Computed values

The (0001) facet of Bi₄Te₃Se₃ in R3m was studied in r2SCAN+rVV10, where its surface energy per unit area equals 0.16 J/m^2.
Within r²SCAN, the (120) surface of LiSc4Ge4 in Pnma is found to have a surface energy per unit area of 1.24 J/m^2.
Within r²SCAN, the (101) surface of TaWB in Cmcm is found to have a surface energy per unit area of 3.38 J/m^2.
The (211) facet of MgCdSn₂P₄ in I4̄ was studied in r²SCAN, where its surface energy per unit area equals 0.78 J/m^2.
Within r²SCAN, the (331) facet of Ga₄As₃P in P4̄3m (remark: may be polar) is found to have a surface energy per unit area of 0.96 J/m^2.
The (102) facet of ZnGeAsP in I2₁2₁2₁ was studied in r²SCAN, where its surface energy per unit area equals 0.81 J/m^2.
Within r²SCAN, the (01-12) surface of Sr2AgIn3 in P3m1 (remark: perhaps lowered by a distortion) is found to have a surface energy per unit area of 0.62 J/m^2.
The (0001) facet of Sc₃GaO₆ in R3̄ was studied in r²SCAN, where its surface energy per unit area equals 1.58 J/m^2.